With r²SCAN, we obtain for La2YS in I4/mmm an enthalpy of formation of -1.04 eV atom⁻¹.

Calculations on Ba3Pt2Bi2I in R-3m with r2SCAN+rVV10 yield a magnetic moment of 0.00 Bohr magnetons per atom.

With r2SCAN, from the optical spectrum, we obtain for Pd5InAs in P4/mmm (wavelength: 633, thickness: 10) a plasma frequency of the Drude term of 3.29 eV.

With r²SCAN, we obtain for NaCaTi2VSiO10 in C2 a bulk elastic modulus of 98 GPa.

Calculations on β-Ga2O3 in C2/m with r²SCAN yield a high-frequency dielectric constant ε_∞ (r2SCAN) of 3.77. Experiment gives it an electronic permittivity of 3.57 (β).

With r²SCAN, we obtain for Li2BaSrBi2 in P-3m1 a high-frequency dielectric constant ε_∞ (r2SCAN) of 9.94.

Calculations on ZnSc2S4 in Fd-3m with r²SCAN yield a magnetic moment of 0.00 Bohr magnetons per atom.

With GGA-PBEsol, we obtain for Ta2BeSi in Amm2 a calculated VBM–CBM gap of 0.00 eV.

Calculations on In2AsSeBr in Pmn21 with HSE yield a V/N of 33.2 Å^3/atom.

With r²SCAN, we obtain for Ac2TiGe2O9 in I222 (remark: without LO-TO splitting) a highest phonon wavenumber at q = 0 (without LO–TO splitting) of 723 cm⁻¹.

Calculations on Ba6Rh2As in P-31m with r²SCAN yield a magnetic moment of 0.12 Bohr magnetons per atom.

With r²SCAN, we obtain for MoSi2-type Ti2Zn a magnetic moment of 0.00 Bohr magnetons per atom.

With r²SCAN, we obtain for NbRu3H in Pm-3m a r2SCAN plasma frequency of 7.05 eV, a r2SCAN resistivity of a square wire of width 8 nm at 300 K of 19.9 μΩ-cm, a phonon-limited resistivity at 77 K from the Ziman formula (r2SCAN) of 1.47 μΩ-cm, a r2SCAN phonon-limited TCR at 300 K of 0.381 % per K, a r2SCAN Drude scattering time τ at 300 K of 8.6 fs and a ρ_max/ρ_min over crystal directions in r2SCAN of 1.

With r²SCAN, we obtain for K2Ge(IO3)6 in P3 (remark: without LO-TO splitting) a highest phonon wavenumber at q = 0 (without LO–TO splitting) of 846 cm⁻¹.

Calculations on CaZr2Se4 in P2/m with r2SCAN, for the best-conducting or the mean polarisation yield a lowest plasmon energy ħω_p (highest-conductivity or averaged polarization) of 1.59 eV.

Calculations on Na2LiB3O6 in C2/c with r²SCAN yield an optical dielectric constant of 2.43, a min. optical phonon freq. of 82 cm⁻¹, a highest zone-centre vibrational frequency including the LO shift of 1589 cm⁻¹ and an inverse effective dielectric constant (1/ε_∞ − 1/ε_0) of 0.268.